First-principles data

At the r²SCAN level, an added Cl atom in CoSi2 in Fm-3m (having taken the site of one Co, which it pushed off) (remark: not checked against measurements; probably only metastable against splitting into two defects) shows an E_f − E_f,min for Cl sites, Co-rich limit bounded by zero native defect formation energy of 0.60 eV, an E_f − E_f,min for Cl sites, Si-rich limit bounded by zero native defect formation energy of 1.33 eV and an E_f − E_f,min for Cl sites at mid-range chemical potentials of 0.86 eV.